Simulation summary

Formula  Symmetry  Case  Functional  Result
CuScGaC2  No. 115  -  DFT (PBEsol)  lowest zone-centre optic mode frequency (negative when imaginary) -32.85 cm^-1
LuGaO3  No. 12  -  SevenNet-0 (machine-learned potential)  lowest zone-centre optic mode frequency (negative when imaginary) 43.10 cm^-1
fcc ScH2  -  -  r2SCAN meta-GGA  lowest zone-centre optic mode frequency (negative when imaginary) 997.1 cm^-1
IrNi3Sn4  No. 160  -  PET-OMat-S (machine-learned potential)  lowest zone-centre optic mode frequency (negative when imaginary) -77.67 cm^-1
Ga2PSb  No. 115  -  PET-OMAD-S (machine-learned potential)  lowest zone-centre optic mode frequency (negative when imaginary) 73.30 cm^-1
ZrTa2C3  No. 164  [0001] axis strained uniaxially by +1.6%  DFT (PBEsol)  lowest zone-centre optic mode frequency (negative when imaginary) 99.46 cm^-1
BaSrHf2Pd4Bi4  No. 160  -  PET-OMat-S (machine-learned potential)  lowest zone-centre optic mode frequency (negative when imaginary) 25.84 cm^-1
α-Al2S3  -  (0001)-plane biaxial strain: +2%  DFT (PBE)  lowest zone-centre optic mode frequency (negative when imaginary) 59.29 cm^-1; mean high-frequency relative permittivity 4.801
MgCdSeTe  No. 25  -  r2SCAN meta-GGA  lowest zone-centre optic mode frequency (negative when imaginary) 50.33 cm^-1
CsTlPtCl3Br3  R3m  -  DFT-LDA  lowest zone-centre optic mode frequency (negative when imaginary) 18.56 cm^-1
PtSe2  -  2D form, -1% in-plane biaxial strain  SevenNet-0 (machine-learned potential)  lowest zone-centre optic mode frequency (negative when imaginary) 110.8 cm^-1
NbP  I41md  +1% biaxial strain in the (001) plane  MACE-MPA-0 (machine-learned potential)  lowest zone-centre optic mode frequency (negative when imaginary) 133.5 cm^-1
AgInAsCl  P3m1  -  r2SCAN meta-GGA  lowest zone-centre optic mode frequency (negative when imaginary) 24.65 cm^-1
Ga2AlAs3  No. 156  in the unit cell of In2AlAs3  SevenNet-l3i5 (machine-learned potential)  lowest zone-centre optic mode frequency (negative when imaginary) 61.92 cm^-1
ScPb2TaO6  No. 38  +2% (001) biaxial strain, out-of-plane dimension fixed  PET-OMat-S (machine-learned potential)  lowest zone-centre optic mode frequency (negative when imaginary) 36.07 cm^-1
Mg6CdZnS8  No. 65  -  DFT-LDA  lowest zone-centre optic mode frequency (negative when imaginary) 64.15 cm^-1